With GGA-PBEsol, we obtain for cubic Sr$_6$AlFeO$_2$ (Fm$\bar{3}$m) a density of states within about 0.2 eV of the Fermi level of 1.120 states/eV per atom, a spin polarisation near the Fermi level of -61.26 % and a largest spin moment on one atom of 2.760 μB.

Calculations on WSTe (R3m) (+2% biaxial strain in the (0001) plane, other dimensions held) with SevenNet-0+D3(BJ) (machine-learned potential) (remark: without LO-TO splitting) yield a highest zone-center phonon of 330 cm⁻¹.